First-principles data

Compound, Space group, System, Functional, Remark, Result
"a stack of MoS2, WS2 and MoS2 (bottom to top) in AbA CaC AbA stacking", -, "sites lettered from the bottom, anions in capitals, strained to a common lattice", DFT (LDA), not checked against measurements, van der Waals gap between the facing atomic planes of layers 1 and 2 from the bottom 2.916 Å; van der Waals gap between the facing atomic planes of layers 2 and 3 from the bottom 2.916 Å
reactant complex of the gas-phase reaction MoO2Br2 + Si(OH)(NH2)3 → MoO2(OSi(NH2)3)Br + HBr, -, singlet; second reactant: a molecular model of a silanol on nitride; surface modeled: silicon nitride, r²SCAN-D4//ωB97X-D3(BJ), not checked against measurements, enthalpy change from the free reactants at 298 K -74.4 kJ/mol
a-HfO2, -, "one H2 molecule, most stable location in one simulation box, center-to-nearest-atom distance in undisturbed glass: 2.18 Å, shortest contact: H···O 1.97 Å", r²SCAN+rVV10, "not checked against measurements; a learned potential made the glass; for the intact gas, which may also react with the glass", "insertion energy (from the gas phase, negative when bound) 0.11 eV; zero-point energy (ZPE) contribution to the energy of solution 0.18 eV"
gaseous Li(Me-amd), -, "name: (N,N'-dimethylacetamidinato)lithium", ωB97X-D3(BJ), -, "Hirshfeld charge on Li 0.51 e; Hirshfeld charge on the N,N'-dimethylacetamidinato ligand -0.51 e"
*AlH(CH3)2Cl → *Al(CH3)2Cl + *H on the Al/Rh-terminated RhAl(110) facet, -, -, harmonic transition-state theory on RPBE//rev-vdW-DF2, -, log10 of the backward rate constant in site⁻¹ s⁻¹ at 300 °C and unit coverages 12.8
chlorine adsorption system on fcc iridium (110) with one adsorbed atom per cell, -, slab supercell with a 125 Å² surface area per side, PBEsol + SOC + Boltzmann transport, the same calculation in r2SCAN missed its lab check, "diffuse scattering fraction 1 - p (0 for specular scattering) 0.531; resistivity increase due to surface scattering times film thickness, per surface, for thick films, averaged over the direction of current flow 3.90 μΩ cm nm; surface-scattering contribution to the resistivity–thickness product per surface, thick-film limit, current along [1-10] 3.02 μΩ cm nm; surface-scattering contribution to the resistivity–thickness product per surface, thick-film limit, current along [001] 4.78 μΩ cm nm; diffuse scattering cross section per defect 11.9 Å²; rise in ρd above the clean-surface value, normalised to one defect per nm² 0.87 μΩ cm nm"
Al(CH3)2(a) + RuF5(a) → Al(CH3)2F(a) + RuF4(a) on a Ru(0001) surface, -, -, RPBE//rev-vdW-DF2, "only an estimate, as no saddle converged; a reactant or product has no intact minimum; the top lies below the separated reactants or products", "E_TS − E_IS, with the reactants adsorbed separately as the initial state -0.07 eV"
a-InZnO (In:Zn = 1:1), -, "O atom (bonded to 1 In and 3 Zn at 1.91 to 2.25 Å), undefected host, quenched structure no. 2", DFT-r2SCAN, "such values missed their lab check; a learned potential made the glass; the sign means little, as η is near 1", C_Q(¹⁷O) -1.13 MHz; electric field gradient asymmetry parameter 0.92
rutile TiO2, -, "(101) film strained 25% of the way to the lattice of MoO2, space group P1, the ideal rutile cell's axes", DFT-PBEsol, not checked against measurements; its symmetry isn't settled, "cell length a 4.600 Å; lattice parameter b 4.656 Å; length of lattice vector c 2.933 Å; cell volume per formula unit 31.41 Å³; largest deviation of α, β or γ from 90° 0.7 °"
transition state for formation of Mo(SiH3)Cl3 and HCl from MoCl4 and SiH4 by homogeneous vapor-phase silylation, -, triplet pathway, ωB97X-D3(BJ), -, H-Cl distance (forming bond) 1.61 Å; MBO of the forming H–Cl bond 0.38
"adsorbed C2H6 on TMS-capped α-cristobalite SiO2(101), 2.4 O-TMS/nm² and 2.4 OH/nm²", -, 0.61 intact molecules per nm², RPBE-D3//r²SCAN+rVV10, not checked against measurements; one of several forms of this termination, binding energy to the surface (negative if bound) -0.32 eV
bixbyite In2O3, Ia-3, "C on O's site, charge +4, C relaxed off the site, like an interstitial beside a vacancy", DFT-r2SCAN, -, interatomic distance between C and the 5th nearest of the indium atoms neighboring it or its starting position 4.60 Å